First-principles data

When K1 O3 Ta1 (space group No. 221) is calculated with r2SCAN, the bulk modulus is 211 GPa. Experimentally, it has a bulk modulus of 235 GPa (cubic perovskite, adiabatic).